Calculated properties

Compound, Symmetry, System, Functional, Remark, Result, measured
Co2GeS2Se, P21, "(001) surface, 5.5 Å thick", MACE-MPA-0 (machine-learned potential), -, surface energy 0.6 J/m², -
ordered In0.5Ga0.5As0.5Sb0.25P0.25, Pm, -, PET-MAD-S 1.6 (machine-learned potential), -, volume 26 Å³ per atom, -
magnesium metasilicate, C2/m, "(100) surface, 6.3 Å thick", DFT-PBE, -, surface energy 0.1 J/m², -
B20 cobalt monosilicide, P213, "Al_Si defect, doped with 6.25% aluminum", DFT-PBEsol, doubtful, net spin moment of the cell 0.244 μB; largest spin moment on one atom 0.021 μB, -
IGZO, R3m, "Cd_Ga defect, 1 of 4 replaced", PBE+D3, -, computed widest gap near the Fermi level 1.204 eV; computed gap between filled and empty levels 0.000 eV, undoped InGaZnO4 (R-3m): band gap = 3.5 eV (single crystal)
RuIrO4 (ruthenium iridium oxide), Cmmm, -, DFT-PBEsol, -, lowest optical phonon at the zone centre (negative if imaginary) 187.3 cm⁻¹, -
Li-Cd-Sn-Pd compound Li8Cd4Sn3Pd, Pm-3m, -, DFT (LDA), doubtful: it includes the strain energy of another functional's geometry, energy of mixing from Li2CdPd and Li2CdSn in the Fm-3m structure 14.36 meV/atom, -
ordered In0.4Al0.6As, Imm2, "(100) surface, 4.1 Å thick", DFT-PBEsol, -, electron affinity 3.7 eV, -
LuTiB4, Immm, -, DFT-PBEsol, -, computed band gap 0.0 eV, -
zinc-blende SiGe, F-43m, "(110) surface, 9.8 Å film, hydrogen-capped", DFT-r2SCAN, -, electron affinity 3.3 eV, -
HfNI, -, sheet, vdW-DF2, -, electron affinity 4.2 eV, -
ordered Ga0.2Al0.8P, Cm, "Va_Al[0] defect (site 3 of 4), periodic cell with 30 atoms", PBE0, "doubtful: the moment doesn't fit the electron count, so bands are partly filled on this k-mesh", computed widest gap near the Fermi level 1.238 eV; computed gap between filled and empty levels 0.000 eV; net spin moment of the cell 1.5 μB; largest spin moment on one atom 0.304 μB, -
Ti8CN3, Cmmm, "O_N defect (site 2 of 2), 1 of 6 replaced", DFT (LDA), -, density of states within about 0.4 eV of the Fermi level 0.530 states/eV per atom, -
paraelectric antimony sulfoiodide, -, "Sn_Sb defect, 1 of 8 replaced", DFT (LDA), doubtful: it includes the strain energy of another functional's geometry, substitution energy 0.2 eV, -
lead bromide, R-3m, "two-dimensional structure, 1 ML", HSE06@PBE, -, ionization energy 7.6 eV, -
Ga2AlP3 (gallium aluminum phosphide), P3m1, "(11-20) surface, 3.9 Å thick", HSE06@PBE, -, computed smallest direct gap 2.893 eV, -